Relaxed structures from a DFT study of the reaction O-Fe(C5H5)* + H2 → O-FeH* + CpH (co-reactant's ligand exchange; following O-H* + FeCp2 → O-Fe(C5H5)* + CpH; the grafted Fe is bonded to one O and one OH of the surface) on α-cristobalite SiO2(101) with 4.9 single silanols per nm²

They can include metastable forms and reference structures, such as a clean host or a free molecule. Learned potentials proposed many of the starting structures, and made any amorphous part.

A slab (C5FeH20O64Si32), relaxed in r2SCAN+rVV10 with the first 40 atoms held:
122
Lattice="12.8567 0 0 -2.0524 12.6918 0 0 0 25" pbc="T T F"
H 7.08 2.814 6
H 3.353 5.987 6
H -0.375 9.16 6
H 8.755 12.333 6
H 1.73 0.184 6.474
H 10.859 3.357 6.474
H 7.132 6.53 6.474
H 3.405 9.703 6.474
O 5.86 1.102 7.332
O 2.133 4.275 7.332
O 11.262 7.448 7.332
O 7.535 10.621 7.332
Si 6.589 2.542 7.355
Si 2.862 5.715 7.355
Si -0.866 8.888 7.355
Si 8.264 12.061 7.355
Si 2.254 0.295 7.843
O 9.267 0.518 7.774
Si 11.383 3.467 7.843
O 5.539 3.691 7.774
Si 7.656 6.64 7.843
O 1.812 6.864 7.774
Si 3.929 9.813 7.843
O 10.941 10.037 7.774
O 0 2.816 7.898
O 9.129 5.989 7.898
O 5.402 9.162 7.898
O 1.675 12.335 7.898
Si 5.232 0.017 8.345
O 2.383 1.84 8.29
Si 1.505 3.19 8.345
O 11.512 5.013 8.29
Si 10.634 6.363 8.345
O 7.785 8.186 8.29
Si 6.907 9.536 8.345
O 4.058 11.358 8.29
O 7.806 2.577 8.414
O 4.078 5.75 8.414
O 0.351 8.923 8.414
O 9.481 12.096 8.414
Si 9.104 1.719 8.853
O 10.406 2.675 8.864
Si 5.377 4.889 8.853
O 6.678 5.848 8.864
Si 1.652 8.066 8.857
O 2.956 9.019 8.862
Si 10.783 11.238 8.854
O -0.778 12.199 8.861
O 5.265 0.7 9.795
O 1.518 3.823 9.831
O 10.644 7.001 9.826
O 6.896 10.177 9.829
O 5.183 4.298 10.344
O 8.916 1.147 10.357
O 1.474 7.506 10.363
O 10.61 10.662 10.355
O 1.698 11.723 11.125
Si 4.525 0.446 11.199
O -0.013 2.233 11.26
Si 0.831 3.617 11.272
O 9.142 5.385 11.254
Si 9.953 6.788 11.263
O 5.446 8.545 11.294
Si 6.231 9.959 11.28
O 3.51 1.664 11.497
O -0.141 4.868 11.589
O 8.956 8.019 11.58
O 5.211 11.171 11.621
Si 9.365 1.384 11.895
Si 5.619 4.518 11.888
Si 1.911 7.776 11.903
Si 11.08 10.907 11.89
O 10.824 0.774 12.194
O 9.475 2.953 12.249
O 7.097 3.933 12.171
O 5.72 6.089 12.233
O 3.367 7.149 12.216
O 2.037 9.341 12.243
O -0.306 10.335 12.186
O -1.701 12.486 12.225
O 5.696 0.51 12.321
Si 12.376 1.162 12.39
O 1.973 3.593 12.421
Si 8.641 4.33 12.386
O 11.103 6.801 12.401
Si 4.929 7.482 12.413
O 7.407 10.005 12.394
Si 1.255 10.762 12.384
Si 3.302 2.711 12.717
Si -0.404 5.975 12.743
Si 8.735 9.14 12.731
Si 4.943 12.348 12.694
O 8.292 0.605 12.84
O 4.562 3.724 12.824
O 0.834 7.01 12.847
O 10.009 10.129 12.832
O 1.661 11.549 13.705
O -0.22 1.812 13.863
O 8.886 4.999 13.853
O 5.216 8.094 13.894
H 3.298 0.945 14.087
O 3.012 1.876 14.083
O 8.379 8.411 14.147
H 0.695 1.759 14.174
H 9.798 4.966 14.174
O -0.739 5.238 14.158
H 6.147 8.113 14.158
O 4.542 11.672 14.16
H -0.323 4.386 14.329
H 8.78 7.552 14.319
H 5.238 11.182 14.61
Fe 2.792 10.942 15.088
H 2.902 8.219 15.22
H 0.554 9.492 15.64
C 2.754 9.105 15.818
C 1.511 9.776 16.05
H 4.842 9.605 16.441
C 3.79 9.852 16.46
C 1.79 10.964 16.786
C 3.203 11.009 17.042
H 1.077 11.732 17.046
H 3.728 11.812 17.538

A slab (C5FeH20O64Si32), relaxed in r2SCAN+rVV10 with the first 40 atoms held:
122
Lattice="12.8567 0 0 -2.0524 12.6918 0 0 0 25" pbc="T T F"
H 7.08 2.814 6
H 3.353 5.987 6
H -0.375 9.16 6
H 8.755 12.333 6
H 1.73 0.184 6.474
H 10.859 3.357 6.474
H 7.132 6.53 6.474
H 3.405 9.703 6.474
O 5.86 1.102 7.332
O 2.133 4.275 7.332
O 11.262 7.448 7.332
O 7.535 10.621 7.332
Si 6.589 2.542 7.355
Si 2.862 5.715 7.355
Si -0.866 8.888 7.355
Si 8.264 12.061 7.355
Si 2.254 0.295 7.843
O 9.267 0.518 7.774
Si 11.383 3.467 7.843
O 5.539 3.691 7.774
Si 7.656 6.64 7.843
O 1.812 6.864 7.774
Si 3.929 9.813 7.843
O 10.941 10.037 7.774
O 0 2.816 7.898
O 9.129 5.989 7.898
O 5.402 9.162 7.898
O 1.675 12.335 7.898
Si 5.232 0.017 8.345
O 2.383 1.84 8.29
Si 1.505 3.19 8.345
O 11.512 5.013 8.29
Si 10.634 6.363 8.345
O 7.785 8.186 8.29
Si 6.907 9.536 8.345
O 4.058 11.358 8.29
O 7.806 2.577 8.414
O 4.078 5.75 8.414
O 0.351 8.923 8.414
O 9.481 12.096 8.414
Si 9.105 1.72 8.852
O 10.406 2.676 8.864
Si 5.377 4.889 8.853
O 6.678 5.848 8.864
Si 1.652 8.067 8.858
O 2.956 9.019 8.861
Si 10.782 11.238 8.853
O -0.778 12.198 8.862
O 5.271 0.693 9.799
O 1.518 3.823 9.831
O 10.645 7.001 9.826
O 6.899 10.174 9.83
O 5.182 4.297 10.344
O 8.918 1.147 10.355
O 1.475 7.517 10.368
O 10.594 10.662 10.351
O 1.701 11.712 11.121
Si 4.527 0.434 11.2
O -0.008 2.228 11.259
Si 0.835 3.613 11.273
O 9.142 5.381 11.25
Si 9.954 6.784 11.262
O 5.449 8.538 11.291
Si 6.233 9.952 11.279
O 3.513 1.654 11.494
O -0.137 4.863 11.593
O 8.955 8.014 11.581
O 5.214 11.165 11.618
Si 9.369 1.384 11.893
Si 5.617 4.511 11.889
Si 1.91 7.782 11.911
Si 11.072 10.902 11.884
O 10.827 0.773 12.194
O 9.477 2.953 12.249
O 7.097 3.93 12.168
O 5.714 6.082 12.239
O 3.366 7.155 12.222
O -0.316 10.319 12.159
O -1.7 12.478 12.223
O 5.693 0.49 12.331
O 2.034 9.345 12.267
Si 12.38 1.157 12.39
O 1.978 3.585 12.42
Si 8.641 4.328 12.384
O 11.104 6.796 12.401
Si 4.93 7.479 12.415
O 7.405 9.998 12.397
Si 1.237 10.763 12.381
Si 3.304 2.697 12.718
Si -0.403 5.972 12.745
Si 8.733 9.134 12.733
Si 4.951 12.341 12.693
O 8.294 0.605 12.835
O 4.565 3.711 12.825
O 0.833 7.008 12.85
O 10.005 10.125 12.832
O 1.598 11.563 13.707
O -0.215 1.805 13.863
O 8.884 5 13.85
O 5.224 8.095 13.893
H 3.27 0.914 14.065
O 3.013 1.855 14.078
O 8.379 8.403 14.149
H 0.7 1.752 14.173
H 9.795 4.964 14.173
O -0.739 5.237 14.161
H 6.156 8.108 14.155
O 4.575 11.659 14.163
H -0.322 4.386 14.334
H 8.777 7.542 14.317
H 5.276 11.145 14.58
Fe 2.794 10.928 15.054
H 2.915 8.074 15.316
H 0.564 9.331 15.69
C 2.755 8.975 15.889
C 1.518 9.639 16.091
H 4.825 9.512 16.509
C 3.77 9.751 16.51
C 1.765 10.827 16.845
C 3.164 10.893 17.108
H 1.025 11.554 17.142
H 3.673 11.673 17.653

A slab (C5FeH20O64Si32), relaxed in r2SCAN+rVV10 with the first 40 atoms held:
122
Lattice="12.8567 0 0 -2.0524 12.6918 0 0 0 25" pbc="T T F"
H 7.08 2.814 6
H 3.353 5.987 6
H -0.375 9.16 6
H 8.755 12.333 6
H 1.73 0.184 6.474
H 10.859 3.357 6.474
H 7.132 6.53 6.474
H 3.405 9.703 6.474
O 5.86 1.102 7.332
O 2.133 4.275 7.332
O 11.262 7.448 7.332
O 7.535 10.621 7.332
Si 6.589 2.542 7.355
Si 2.862 5.715 7.355
Si -0.866 8.888 7.355
Si 8.264 12.061 7.355
Si 2.254 0.295 7.843
O 9.267 0.518 7.774
Si 11.383 3.467 7.843
O 5.539 3.691 7.774
Si 7.656 6.64 7.843
O 1.812 6.864 7.774
Si 3.929 9.813 7.843
O 10.941 10.037 7.774
O 0 2.816 7.898
O 9.129 5.989 7.898
O 5.402 9.162 7.898
O 1.675 12.335 7.898
Si 5.232 0.017 8.345
O 2.383 1.84 8.29
Si 1.505 3.19 8.345
O 11.512 5.013 8.29
Si 10.634 6.363 8.345
O 7.785 8.186 8.29
Si 6.907 9.536 8.345
O 4.058 11.358 8.29
O 7.806 2.577 8.414
O 4.078 5.75 8.414
O 0.351 8.923 8.414
O 9.481 12.096 8.414
Si 9.104 1.717 8.857
O 10.406 2.673 8.865
Si 5.378 4.893 8.856
O 6.681 5.847 8.864
Si 1.65 8.067 8.855
O 2.956 9.017 8.862
Si 10.783 11.237 8.856
O -0.778 12.199 8.861
O 5.246 0.683 9.808
O 1.515 3.826 9.827
O 10.639 6.994 9.829
O 6.939 10.183 9.818
O 8.906 1.145 10.361
O 5.186 4.35 10.369
O 1.449 7.506 10.356
O 10.614 10.661 10.356
Si 4.537 0.439 11.232
O 0.003 2.206 11.247
O 5.465 8.516 11.217
Si 6.248 9.934 11.244
O 1.709 11.718 11.202
Si 0.819 3.606 11.261
O 9.169 5.35 11.265
Si 9.957 6.768 11.268
O 5.209 11.137 11.546
O 3.535 1.664 11.551
O -0.175 4.839 11.579
O 8.945 7.986 11.59
Si 9.348 1.349 11.908
Si 5.619 4.559 11.917
Si 1.9 7.754 11.895
Si 11.079 10.891 11.897
O 10.822 0.764 12.185
O 7.09 3.961 12.195
O 3.372 7.134 12.15
O -0.309 10.315 12.193
O -1.706 12.468 12.244
O 5.726 0.492 12.34
O 9.434 2.914 12.29
O 5.726 6.123 12.319
O 2.034 9.311 12.265
Si 12.374 1.148 12.385
O 1.966 3.611 12.404
Si 8.644 4.317 12.408
O 11.112 6.798 12.402
Si 4.914 7.515 12.376
O 7.394 9.975 12.385
Si 1.251 10.728 12.434
Si 3.297 2.748 12.731
Si -0.41 5.948 12.739
Si 8.726 9.117 12.734
Si 4.949 12.265 12.67
O 8.294 0.527 12.841
O 4.555 3.762 12.841
O 0.847 6.958 12.837
O 9.998 10.108 12.824
O -0.228 1.824 13.849
O 5.14 8.277 13.811
O 1.603 11.45 13.798
O 8.902 4.995 13.868
O 4.518 11.451 14.049
O 2.968 1.972 14.126
O -0.751 5.204 14.15
H 4.761 10.511 14.081
H 3.314 1.07 14.218
H 0.69 1.792 14.154
H 9.818 4.973 14.178
H 6.044 8.236 14.154
O 8.366 8.4 14.154
H -0.367 4.333 14.299
H 8.751 7.534 14.326
Fe 2.779 11.766 15.203
H 4.859 1.632 16.23
H 2.601 0.149 16.398
C 4.805 0.587 16.501
C 1.553 12.495 16.593
H 6.953 0.024 16.722
C 3.861 12.432 16.784
H 1.276 10.304 16.923
C 1.937 11.157 16.881
C 3.367 11.114 16.996
H 3.962 10.229 17.165

A slab (C5FeH20O64Si32), relaxed in r2SCAN+rVV10 with the first 40 atoms held:
122
Lattice="12.8567 0 0 -2.0524 12.6918 0 0 0 25" pbc="T T F"
H 7.08 2.814 6
H 3.353 5.987 6
H -0.375 9.16 6
H 8.755 12.333 6
H 1.73 0.184 6.474
H 10.859 3.357 6.474
H 7.132 6.53 6.474
H 3.405 9.703 6.474
O 5.86 1.102 7.332
O 2.133 4.275 7.332
O 11.262 7.448 7.332
O 7.535 10.621 7.332
Si 6.589 2.542 7.355
Si 2.862 5.715 7.355
Si -0.866 8.888 7.355
Si 8.264 12.061 7.355
Si 2.254 0.295 7.843
O 9.267 0.518 7.774
Si 11.383 3.467 7.843
O 5.539 3.691 7.774
Si 7.656 6.64 7.843
O 1.812 6.864 7.774
Si 3.929 9.813 7.843
O 10.941 10.037 7.774
O 0 2.816 7.898
O 9.129 5.989 7.898
O 5.402 9.162 7.898
O 1.675 12.335 7.898
Si 5.232 0.017 8.345
O 2.383 1.84 8.29
Si 1.505 3.19 8.345
O 11.512 5.013 8.29
Si 10.634 6.363 8.345
O 7.785 8.186 8.29
Si 6.907 9.536 8.345
O 4.058 11.358 8.29
O 7.806 2.577 8.414
O 4.078 5.75 8.414
O 0.351 8.923 8.414
O 9.481 12.096 8.414
Si 9.104 1.718 8.856
O 10.406 2.674 8.865
Si 5.377 4.893 8.857
O 6.681 5.846 8.864
Si 1.65 8.068 8.857
O 2.957 9.017 8.862
Si 10.781 11.237 8.855
O -0.777 12.198 8.862
O 5.256 0.678 9.81
O 1.516 3.824 9.829
O 10.639 6.993 9.83
O 6.942 10.178 9.82
O 8.907 1.144 10.359
O 5.182 4.348 10.369
O 1.451 7.524 10.366
O 10.598 10.662 10.353
Si 4.539 0.42 11.227
O 0.003 2.202 11.246
O 5.472 8.503 11.219
Si 6.25 9.924 11.245
O 1.718 11.696 11.18
Si 0.824 3.6 11.264
O 9.167 5.346 11.262
Si 9.957 6.763 11.268
O 3.533 1.643 11.541
O 5.21 11.126 11.544
O -0.165 4.834 11.585
O 8.944 7.98 11.592
Si 9.35 1.349 11.905
Si 5.613 4.547 11.919
Si 1.897 7.767 11.908
Si 11.07 10.887 11.891
O 10.822 0.761 12.183
O 7.088 3.956 12.191
O 3.368 7.146 12.161
O -0.318 10.304 12.166
O -1.708 12.463 12.244
O 5.721 0.467 12.345
O 9.435 2.912 12.291
O 5.712 6.109 12.33
O 2.027 9.319 12.302
Si 12.374 1.144 12.384
O 1.972 3.592 12.406
Si 8.642 4.314 12.405
O 11.111 6.79 12.402
Si 4.915 7.509 12.382
O 7.393 9.968 12.388
Si 1.232 10.737 12.428
Si 3.298 2.719 12.729
Si -0.408 5.945 12.743
Si 8.725 9.11 12.737
Si 4.956 12.256 12.666
O 8.295 0.525 12.834
O 4.555 3.735 12.84
O 0.844 6.961 12.842
O 9.995 10.104 12.825
O -0.229 1.819 13.849
O 5.154 8.274 13.814
O 1.536 11.511 13.776
O 8.897 4.994 13.865
H 3.243 0.984 14.139
O 2.98 1.92 14.113
H 4.824 10.507 14.091
O 4.55 11.439 14.055
H 0.688 1.784 14.156
H 9.813 4.97 14.177
O -0.749 5.202 14.154
H 6.059 8.222 14.154
O 8.367 8.392 14.156
H -0.365 4.331 14.303
H 8.749 7.525 14.325
Fe 2.788 11.701 15.181
H 4.845 1.598 16.437
H 2.605 0.11 16.488
C 4.792 0.542 16.654
C 1.554 12.447 16.682
C 3.834 12.372 16.905
H 4.876 12.657 16.884
H 1.247 10.256 17.022
C 1.921 11.096 16.957
C 3.339 11.05 17.09
H 3.932 10.17 17.288

A slab (C5FeH20O64Si32), relaxed in r2SCAN+rVV10 with the first 40 atoms held:
122
Lattice="12.8567 0 0 -2.0524 12.6918 0 0 0 25" pbc="T T F"
H 7.08 2.814 6
H 3.353 5.987 6
H -0.375 9.16 6
H 8.755 12.333 6
H 1.73 0.184 6.474
H 10.859 3.357 6.474
H 7.132 6.53 6.474
H 3.405 9.703 6.474
O 5.86 1.102 7.332
O 2.133 4.275 7.332
O 11.262 7.448 7.332
O 7.535 10.621 7.332
Si 6.589 2.542 7.355
Si 2.862 5.715 7.355
Si -0.866 8.888 7.355
Si 8.264 12.061 7.355
Si 2.254 0.295 7.843
O 9.267 0.518 7.774
Si 11.383 3.467 7.843
O 5.539 3.691 7.774
Si 7.656 6.64 7.843
O 1.812 6.864 7.774
Si 3.929 9.813 7.843
O 10.941 10.037 7.774
O 0 2.816 7.898
O 9.129 5.989 7.898
O 5.402 9.162 7.898
O 1.675 12.335 7.898
Si 5.232 0.017 8.345
O 2.383 1.84 8.29
Si 1.505 3.19 8.345
O 11.512 5.013 8.29
Si 10.634 6.363 8.345
O 7.785 8.186 8.29
Si 6.907 9.536 8.345
O 4.058 11.358 8.29
O 7.806 2.577 8.414
O 4.078 5.75 8.414
O 0.351 8.923 8.414
O 9.481 12.096 8.414
Si 9.102 1.716 8.862
O 10.406 2.673 8.862
Si 5.379 4.895 8.854
O 6.682 5.848 8.864
Si 1.652 8.066 8.852
O 2.953 9.02 8.863
Si 10.778 11.239 8.854
O -0.776 12.193 8.863
O 5.251 0.653 9.826
O 1.513 3.822 9.829
O 10.643 6.999 9.827
O 6.96 10.191 9.805
O 8.898 1.157 10.364
O 5.181 4.366 10.37
O 1.474 7.497 10.358
O 10.575 10.67 10.354
O 5.404 8.582 11.173
Si 6.21 10 11.21
O 1.634 11.757 11.223
Si 4.565 0.434 11.267
O -0.005 2.205 11.251
Si 0.818 3.601 11.263
O 9.176 5.346 11.256
Si 9.954 6.768 11.262
O 5.213 11.23 11.447
O 3.598 1.696 11.573
O -0.169 4.842 11.58
O 8.933 7.98 11.577
Si 9.302 1.345 11.925
Si 5.614 4.609 11.913
Si 1.889 7.762 11.901
Si 11.001 10.9 11.901
O 10.792 0.778 12.187
O 7.076 4.01 12.205
O 3.366 7.196 12.234
O 1.986 9.334 12.237
O -0.388 10.304 12.19
O 9.404 2.917 12.306
O 5.726 6.186 12.278
Si 4.92 7.577 12.343
O -1.75 12.469 12.266
O 5.682 0.375 12.425
Si 12.338 1.162 12.392
O 1.966 3.606 12.404
Si 8.639 4.329 12.41
O 11.109 6.803 12.397
O 7.355 9.978 12.353
Si 1.158 10.714 12.372
Si 3.319 2.782 12.74
Si -0.418 5.948 12.738
Si 8.668 9.112 12.709
O 4.538 3.844 12.849
O 0.835 6.97 12.842
O 9.938 10.103 12.832
Si 4.959 12.172 12.766
O 8.258 0.537 12.851
O 5.255 8.345 13.774
O 1.422 11.391 13.833
O -0.261 1.849 13.851
O 8.897 5.038 13.858
H 6.203 8.346 14.013
O 4.708 11.271 14.038
O 3.006 2.024 14.147
O 8.256 8.37 14.109
H 2.342 11.319 14.137
H 0.647 1.798 14.177
H 9.808 5.001 14.183
O -0.749 5.206 14.15
H 3.367 1.136 14.256
H -0.4 4.317 14.281
H 8.616 7.488 14.265
Fe 4.349 9.768 15.075
H 1.732 8.996 15.501
H 3.688 7.217 15.952
C 2.671 9.2 15.996
C 3.698 8.253 16.258
H 2.569 11.412 16.402
C 3.116 10.483 16.467
C 4.802 8.941 16.834
C 4.436 10.322 16.968
H 5.762 8.513 17.082
H 5.084 11.116 17.311

A slab (C5FeH20O64Si32), relaxed in r2SCAN+rVV10 with the first 40 atoms held:
122
Lattice="12.8567 0 0 -2.0524 12.6918 0 0 0 25" pbc="T T F"
H 7.08 2.814 6
H 3.353 5.987 6
H -0.375 9.16 6
H 8.755 12.333 6
H 1.73 0.184 6.474
H 10.859 3.357 6.474
H 7.132 6.53 6.474
H 3.405 9.703 6.474
O 5.86 1.102 7.332
O 2.133 4.275 7.332
O 11.262 7.448 7.332
O 7.535 10.621 7.332
Si 6.589 2.542 7.355
Si 2.862 5.715 7.355
Si -0.866 8.888 7.355
Si 8.264 12.061 7.355
Si 2.254 0.295 7.843
O 9.267 0.518 7.774
Si 11.383 3.467 7.843
O 5.539 3.691 7.774
Si 7.656 6.64 7.843
O 1.812 6.864 7.774
Si 3.929 9.813 7.843
O 10.941 10.037 7.774
O 0 2.816 7.898
O 9.129 5.989 7.898
O 5.402 9.162 7.898
O 1.675 12.335 7.898
Si 5.232 0.017 8.345
O 2.383 1.84 8.29
Si 1.505 3.19 8.345
O 11.512 5.013 8.29
Si 10.634 6.363 8.345
O 7.785 8.186 8.29
Si 6.907 9.536 8.345
O 4.058 11.358 8.29
O 7.806 2.577 8.414
O 4.078 5.75 8.414
O 0.351 8.923 8.414
O 9.481 12.096 8.414
Si 9.102 1.716 8.862
O 10.406 2.673 8.862
Si 5.379 4.894 8.852
O 6.681 5.848 8.864
Si 1.652 8.067 8.853
O 2.953 9.02 8.863
Si 10.778 11.239 8.854
O -0.776 12.193 8.863
O 5.253 0.659 9.822
O 1.513 3.822 9.829
O 10.645 6.998 9.827
O 6.95 10.194 9.806
O 8.898 1.156 10.364
O 5.18 4.353 10.364
O 1.479 7.501 10.362
O 10.575 10.671 10.355
O 5.413 8.576 11.181
Si 6.21 10 11.217
O 1.652 11.749 11.212
Si 4.568 0.435 11.262
O -0.003 2.203 11.251
Si 0.819 3.599 11.264
O 9.178 5.344 11.256
Si 9.957 6.765 11.263
O 5.208 11.22 11.473
O 3.586 1.686 11.567
O -0.168 4.84 11.581
O 8.936 7.978 11.577
Si 9.304 1.343 11.925
Si 5.617 4.59 11.905
Si 1.894 7.762 11.906
Si 11.006 10.899 11.9
O 10.794 0.772 12.183
O 7.081 3.995 12.195
O 3.372 7.195 12.24
O 1.992 9.333 12.248
O -0.379 10.307 12.182
O 9.414 2.915 12.305
O 5.729 6.168 12.264
Si 4.929 7.56 12.339
O -1.747 12.467 12.268
O 5.687 0.395 12.417
Si 12.338 1.159 12.392
O 1.968 3.605 12.404
Si 8.642 4.322 12.406
O 11.112 6.801 12.397
O 7.363 9.979 12.353
Si 1.166 10.717 12.368
Si 3.317 2.772 12.737
Si -0.414 5.946 12.74
Si 8.674 9.11 12.707
O 4.543 3.827 12.844
O 0.839 6.968 12.843
O 9.948 10.097 12.832
Si 4.952 12.181 12.782
O 8.259 0.54 12.853
O -0.264 1.848 13.85
O 5.284 8.305 13.781
O 1.425 11.411 13.822
O 8.891 5.032 13.856
H 6.236 8.307 14.006
O 3.003 2.013 14.143
O 8.255 8.367 14.106
O 4.679 11.309 14.066
H 2.347 11.352 14.124
H 3.356 1.122 14.247
H 0.644 1.794 14.179
H 9.799 4.99 14.188
O -0.743 5.205 14.153
H -0.398 4.314 14.281
H 8.626 7.492 14.272
Fe 4.338 9.724 15.035
H 1.586 8.956 15.467
H 3.5 7.134 15.911
C 2.52 9.128 15.98
C 3.525 8.164 16.234
H 2.45 11.315 16.441
C 2.98 10.375 16.491
C 4.61 8.803 16.898
C 4.27 10.175 17.062
H 5.53 8.332 17.212
H 4.89 10.937 17.508

A slab (C5FeH20O64Si32, net moment 4 μB), relaxed in r2SCAN+rVV10 with the first 40 atoms held:
122
Lattice="12.8567 0 0 -2.0524 12.6918 0 0 0 25" pbc="T T F"
H 7.08 2.814 6
H 3.353 5.987 6
H -0.375 9.16 6
H 8.755 12.333 6
H 1.73 0.184 6.474
H 10.859 3.357 6.474
H 7.132 6.53 6.474
H 3.405 9.703 6.474
O 5.86 1.102 7.332
O 2.133 4.275 7.332
O 11.262 7.448 7.332
O 7.535 10.621 7.332
Si 6.589 2.542 7.355
Si 2.862 5.715 7.355
Si -0.866 8.888 7.355
Si 8.264 12.061 7.355
Si 2.254 0.295 7.843
O 9.267 0.518 7.774
Si 11.383 3.467 7.843
O 5.539 3.691 7.774
Si 7.656 6.64 7.843
O 1.812 6.864 7.774
Si 3.929 9.813 7.843
O 10.941 10.037 7.774
O 0 2.816 7.898
O 9.129 5.989 7.898
O 5.402 9.162 7.898
O 1.675 12.335 7.898
Si 5.232 0.017 8.345
O 2.383 1.84 8.29
Si 1.505 3.19 8.345
O 11.512 5.013 8.29
Si 10.634 6.363 8.345
O 7.785 8.186 8.29
Si 6.907 9.536 8.345
O 4.058 11.358 8.29
O 7.806 2.577 8.414
O 4.078 5.75 8.414
O 0.351 8.923 8.414
O 9.481 12.096 8.414
Si 9.105 1.718 8.857
O 10.407 2.676 8.862
Si 5.379 4.892 8.852
O 6.68 5.849 8.865
Si 1.652 8.068 8.855
O 2.955 9.02 8.864
Si 10.775 11.238 8.851
O -0.775 12.188 8.865
O 5.259 0.637 9.833
O 1.522 3.824 9.828
O 10.658 7.004 9.823
O 6.937 10.185 9.813
O 10.532 10.667 10.342
O 8.919 1.154 10.357
O 5.184 4.329 10.355
O 1.478 7.523 10.373
O 0.06 2.163 11.249
O 9.188 5.342 11.23
O 5.432 8.563 11.222
Si 6.231 9.986 11.242
O 1.688 11.714 11.247
Si 4.592 0.407 11.282
Si 0.85 3.577 11.269
Si 9.973 6.759 11.258
O 5.234 11.206 11.529
O 3.598 1.649 11.585
O -0.158 4.798 11.599
O 8.95 7.964 11.582
Si 9.36 1.358 11.905
Si 5.644 4.55 11.891
Si 1.906 7.742 11.92
Si 11.015 10.861 11.874
O -0.37 10.231 12.053
O 10.84 0.761 12.158
O 7.115 3.957 12.158
O 5.753 6.129 12.245
O 3.385 7.162 12.22
O 9.483 2.93 12.275
Si 4.946 7.513 12.35
O 2.006 9.304 12.331
O -1.708 12.421 12.269
O 5.718 0.389 12.434
Si 12.389 1.122 12.386
O 2.007 3.597 12.4
Si 8.669 4.314 12.381
O 11.129 6.776 12.391
O 7.393 9.966 12.366
Si 1.146 10.677 12.368
Si 3.343 2.747 12.745
Si -0.404 5.916 12.745
Si 8.697 9.089 12.722
O 8.303 0.588 12.84
O 4.585 3.784 12.843
O 0.856 6.93 12.846
O 9.98 10.066 12.838
Si 5.01 12.223 12.798
O -0.221 1.806 13.847
O 8.901 5.025 13.832
O 5.259 8.206 13.823
O 1.268 11.403 13.821
H 6.206 8.236 14.061
O 8.285 8.343 14.119
O 4.844 11.399 14.138
H 0.685 1.755 14.18
O 3.018 2.001 14.155
H 9.801 4.971 14.18
O -0.746 5.191 14.163
H 3.378 1.113 14.268
H -0.386 4.31 14.312
H 8.656 7.466 14.279
H 1.916 11.02 14.432
Fe 4.272 9.858 14.977
H 1.407 9.007 15.515
H 3.402 7.248 15.872
C 2.341 9.206 16.02
C 3.388 8.267 16.23
C 2.705 10.413 16.675
H 2.124 11.323 16.704
C 4.41 8.905 16.987
H 5.327 8.451 17.332
C 3.98 10.229 17.258
H 4.547 10.982 17.784

A slab (C5FeH20O64Si32), relaxed in r2SCAN+rVV10 with the first 40 atoms held:
122
Lattice="12.8567 0 0 -2.0524 12.6918 0 0 0 25" pbc="T T F"
H 7.08 2.814 6
H 3.353 5.987 6
H -0.375 9.16 6
H 8.755 12.333 6
H 1.73 0.184 6.474
H 10.859 3.357 6.474
H 7.132 6.53 6.474
H 3.405 9.703 6.474
O 5.86 1.102 7.332
O 2.133 4.275 7.332
O 11.262 7.448 7.332
O 7.535 10.621 7.332
Si 6.589 2.542 7.355
Si 2.862 5.715 7.355
Si -0.866 8.888 7.355
Si 8.264 12.061 7.355
Si 2.254 0.294 7.843
O 9.266 0.518 7.774
Si 11.383 3.467 7.843
O 5.539 3.691 7.774
Si 7.656 6.64 7.843
O 1.812 6.864 7.774
Si 3.929 9.813 7.843
O 10.942 10.037 7.774
O 0 2.816 7.898
O 9.129 5.989 7.898
O 5.402 9.162 7.898
O 1.675 12.335 7.898
Si 5.232 0.017 8.345
O 2.383 1.84 8.29
Si 1.505 3.19 8.345
O 11.512 5.013 8.29
Si 10.634 6.363 8.345
O 7.785 8.186 8.29
Si 6.907 9.536 8.345
O 4.058 11.358 8.29
O 7.806 2.577 8.414
O 4.078 5.75 8.414
O 0.351 8.923 8.414
O 9.48 12.096 8.414
Si 9.104 1.719 8.853
O 10.406 2.675 8.865
Si 5.377 4.89 8.853
O 6.678 5.848 8.864
Si 1.652 8.067 8.857
O 2.956 9.019 8.862
Si 10.783 11.238 8.855
O -0.779 12.199 8.861
O 5.266 0.7 9.796
O 1.518 3.823 9.831
O 10.644 7.001 9.826
O 6.896 10.177 9.829
O 5.183 4.299 10.345
O 8.916 1.147 10.357
O 1.474 7.507 10.363
O 10.609 10.663 10.355
O 1.697 11.724 11.125
Si 4.525 0.446 11.199
O -0.015 2.234 11.259
Si 0.83 3.618 11.271
O 9.14 5.386 11.254
Si 9.953 6.789 11.262
O 5.446 8.545 11.293
Si 6.231 9.959 11.279
O 3.51 1.665 11.496
O -0.141 4.869 11.588
O 8.956 8.02 11.58
O 5.21 11.171 11.619
Si 9.364 1.384 11.896
Si 5.618 4.519 11.889
Si 1.91 7.777 11.904
Si 11.079 10.909 11.89
O 10.823 0.775 12.197
O 9.473 2.954 12.249
O 7.096 3.935 12.173
O 5.719 6.09 12.234
O 3.366 7.151 12.218
O 2.036 9.342 12.245
O -0.307 10.336 12.186
O -1.702 12.487 12.224
O 5.695 0.51 12.322
Si 12.376 1.163 12.391
O 1.972 3.593 12.422
Si 8.64 4.33 12.387
O 11.103 6.802 12.401
Si 4.928 7.483 12.414
O 7.406 10.006 12.394
Si 1.254 10.764 12.384
Si 3.301 2.711 12.717
Si -0.404 5.975 12.743
Si 8.734 9.141 12.731
Si 4.942 12.347 12.693
O 8.291 0.605 12.84
O 4.561 3.726 12.825
O 0.833 7.01 12.847
O 10.008 10.13 12.832
O 1.659 11.55 13.705
O -0.22 1.813 13.863
O 8.886 4.999 13.854
O 5.216 8.097 13.894
H 3.297 0.944 14.086
O 3.012 1.874 14.083
O 8.378 8.412 14.147
H 0.696 1.762 14.172
H 9.799 4.966 14.174
O -0.74 5.237 14.158
H 6.147 8.116 14.159
O 4.541 11.669 14.158
H -0.325 4.385 14.327
H 8.781 7.554 14.32
H 5.234 11.171 14.603
Fe 2.792 10.938 15.084
H 2.922 8.216 15.235
H 0.561 9.472 15.633
C 2.763 9.105 15.826
C 1.514 9.767 16.046
H 4.844 9.624 16.459
C 3.79 9.863 16.47
C 1.779 10.961 16.777
C 3.19 11.02 17.039
H 1.058 11.726 17.026
H 3.707 11.83 17.533
